DFT results

formula  system  functional  remark  result
Si(100)-(2×1), with one OH and one H on each dimer, and every OH on the same side of the row  surface O atom (bonded to H and Si, and to Al of the adsorbate; donating an H bond to O; level with the adsorbate-free surface's top heavy atom) beside intact adsorbed AlMe3, coverage 0.85 per nm²  r²SCAN+rVV10  at best metastable, as a reacted form is lower  bond length d(O-H) 0.98 angstrom; bond length d(O-Si) 1.72 angstrom; bond length between surface O and adsorbate Al 1.95 angstrom; H-bond distance between its own H and the accepting O atom 2.01 angstrom
a-SiO₂ with OH coverage of 4.1 nm⁻²  O atom (in a molecule with no bond to the surface; bonded to H and C; accepting an H bond from O, donating an H bond to O) of intact adsorbed EtOH, adsorbate coverage of 0.69 per nm²  r²SCAN+rVV10  one small patch, and a learned potential made the glass; the surface is metastable, as it has a lower form  bond length d(O-H) 0.97 angstrom; bond length d(O-C) 1.44 angstrom; H-bond distance as acceptor, measured to the H on the donor O 1.59 angstrom; H-bond distance between its own H and the accepting O atom 1.90 angstrom; height along the surface normal, measured from the adsorbate-free slab's topmost heavy atom -0.8 angstrom
hydroxylated monoclinic ZrO₂(1̄11) surface (4.5 bridging OH/nm²)  surface O atom (bonded to H and Zr; accepting an H bond from O; 0.8 Å above the adsorbate-free surface's top heavy atom) beside intact adsorbed EtOH, adsorbate coverage of 0.75 per nm²  r²SCAN+rVV10  a bond of the surface opens  bond length d(O-H) 0.96 angstrom; bond length d(O-Zr) 2.13 angstrom; H-bond distance as acceptor, measured to the H on the donor O 1.47 angstrom
hydroxylated monoclinic HfO2(-111), with 2.3 terminal OH and 2.3 bridging OH per nm²  O atom (in C8H21HfN2O; bonded to H and Hf, and to Hf of the surface; donating an H bond to O) of the adsorbed product of the step O-Hf(NEt2)3* + H2O → O-Hf(NEt2)2(OH)* + HNEt2 (earlier: Hf(NEt2)4 binds at O-H and loses NEt2 as HNEt2), coverage 0.76 per nm²  r²SCAN+rVV10  the product may have lower forms  bond length d(O-H) 0.97 angstrom; bond length d(O-Hf) 2.06 angstrom; d(O–Hf_surf) 2.19 angstrom; H-bond distance between its own H and the accepting O atom 2.21 angstrom; height along the surface normal, measured from the adsorbate-free slab's topmost heavy atom 0.3 angstrom
amorphous Al2O3 with 7.2 OH per nm²  surface O atom (bonded to H and 2 Al; donating an H bond to O; 2.5 Å below the adsorbate-free surface's top heavy atom) beside reacted PCl3 (split into Cl2P (on O) and HCl (with H from the slab, with no bond to the surface)), coverage 0.90 per nm²  r²SCAN+rVV10  one small patch, and a learned potential made the glass; the surface is metastable, as it has a lower form; other products may be lower  bond length d(O-H) 1.00 angstrom; min. O-Al bond distance 1.78 angstrom; d_max(O–Al) 1.79 angstrom; H-bond distance between its own H and the accepting O atom 1.67 angstrom
amorphous InGaZnO4 with 6.9 OH per nm²  O atom (in F4HOW; bonded to H and W, and to Ga of the surface) of the adsorbed product of the step O-WF5* + H2O → O-WF4(OH)* + HF (earlier: WF6 binds at O-H and loses F as HF), coverage 0.86 per nm²  r²SCAN+rVV10  one small patch, and a learned potential made the glass; the surface is metastable, as it has a lower form; the product may have lower forms  bond length d(O-H) 0.96 angstrom; bond length d(O-W) 2.10 angstrom; d(O–Ga_surf) 1.93 angstrom; height along the surface normal, measured from the adsorbate-free slab's topmost heavy atom 0.5 angstrom
Si0.5Ge0.5(100)-(2×1), with one H on each dimer atom  O atom (in C2H2F3O2; bonded to H and C) of reacted CF3COOH (turned into C2H2F3O2 (with H from the slab, on Si)), coverage 0.82 per nm²  r²SCAN+rVV10  one random arrangement of the alloy; other products may be lower  bond length d(O-H) 0.97 angstrom; bond length d(O-C) 1.39 angstrom; height along the surface normal, measured from the adsorbate-free slab's topmost heavy atom 1.4 angstrom